Formula  Space group  System  Theory  Remark  Result  lab value
GeSiO4  P21212  +2.4% biaxial strain in the (100) plane, other dimensions held  HSE06@PBE  -  computed band gap E_g 4.3 eV  -
rhombohedral CdMgSTe  R3m, No. 160  +3% equibiaxial strain in (101̄0), other strain components zero  PBE  doubtful  total (electronic + ionic) dielectric constant 11  -
tetragonal Ga₃PAs₂  I4̄m2, No. 119  -  GFN1-xTB (tight binding)  -  B_0 60 GPa  -
orthorhombic TaMnB₂ (tantalum manganese boride)  Amm2, No. 38  -  r2SCAN  doubtful: it includes the strain energy of another functional's geometry  formation energy -0.6 eV per atom  -
Co3S4  Fd-3m  +1.5% biaxial strain in the (001) plane  LAK  -  average DOS within approximately ±0.4 eV of the Fermi level 0.689 states/eV per atom  -
LaScO3  P3m1  -  PBE  -  conduction-band effective mass 1.04 m_e  -
hexagonal Au₂GaBC₂  P6̄m2, No. 187  -  SevenNet-0 (machine-learned potential)  without LO-TO splitting  ω_max(Γ) 880 cm-1  -
tetragonal SnZnO₂ (tin zinc oxide)  P4mm, No. 99  external pressure of 0.5 GPa  HSE06@PBE  -  computed band gap E_g 2.0 eV  -
trigonal ZrSSe  P3m1, No. 156  -  LDA  doubtful: the gap is so narrow that the bands may be crossed or inverted  computed direct gap E_g,dir 0.581 eV  -
trigonal ordered W₀.₅Mo₀.₅N  P3m1, No. 156  -  PET-OMAD-S (machine-learned potential)  -  formation energy -0.3 eV per atom  -
CuAu-I ordered In₀.₅Ga₀.₅As  P4̄m2, No. 115  -  PBEsol  -  G_H 31.97 GPa; E_Hill 81.68 GPa; elastic stiffness coefficient c11 108.1 GPa; elastic stiffness coefficient c12 27.88 GPa; elastic stiffness coefficient c13 46.67 GPa; elastic stiffness coefficient c33 91.72 GPa  -
cubic molybdenum(IV) selenide (MoSe₂)  Pa3̄, No. 205  -  PBEsol  -  calculated density 7.099 g/cm3; mean nearest-neighbour distance 2.558 Å; unit cell dimension a 6.193 Å; average distance from the Mo site to its 6 nearest neighbors 2.558 Å  MoSe2 (P63/mmc): density 6.9 g/cm³
tetragonal Zr₂CN  P4/mmm, No. 123  under biaxial strain of +3% in the (100) plane  PET-MAD-S 1.6 (machine-learned potential)  -  total energy per atom referenced to zero strain 31.43 meV per atom; mean in-plane stress (negative in compression) 12.91 GPa  -
anti-Ruddlesden–Popper Ca₄As₂O  I4/mmm, No. 139  uniaxially strained by -1% along [001]  PBEsol  -  lowest zone-centre optic mode frequency (negative when imaginary) 104.4 cm-1  -
WMo3O12  Pm  +2.4% biaxial strain in the (001) plane, other dimensions held  r2SCAN+rVV10  without LO-TO splitting  ω_max(Γ) 1056 cm-1  -
monoclinic Hg₂Si₂S₃Te₃  C2/m, No. 12  -  r2SCAN+rVV10  doubtful  average DOS within approximately ±0.2 eV of the Fermi level 0.304 states/eV per atom  -